Simulation summary

Formula; Case; Theory; Remark; Result
an extra Ca atom in hydrogenated amorphous silicon carbide (SiC:H) with 42% H; mean over cells' lowest sites; r²SCAN; "not checked against measurements; the glass is a bond-switching model; a charge between them is left out, as it didn't stay on the guest"; trap level Et − Ev (2+/0) 1.00 eV
adlayer of MeCp on Al/Sc-terminated Al3Sc(111); 2.03 nm² cell; rev-vdW-DF2; the surface itself rearranges; "WF at 2.5 per nm² 3.78 eV; average net Bader charge on each adsorbate at 2.5 nm^-2 -0.64 e; WF at 3.0 per nm² 3.78 eV; average net Bader charge on each adsorbate at 3.0 nm^-2 -0.64 e; WF at 3.4 per nm² 3.50 eV; average net Bader charge on each adsorbate at 3.4 nm^-2 -0.70 e"
gaseous OsI3; name: osmium triiodide; r2SCAN-D4//ωB97X-D3(BJ); "not checked against measurements; probably a little low, as the bonds to iodine come out too short"; "vertical EA 2.52 eV; vertical detachment energy (VDE) of the anion 3.33 eV"
S segregant at the Σ11 (113)[1-10] STGB in fcc Ir; substituting for Ir 1.1 Å from the boundary plane, one solute atom per 0.86 nm²; r²SCAN; this method missed its lab check; dopant or impurity segregation energy, bulk Ir substitutional site as zero (negative if trapped) -0.90 eV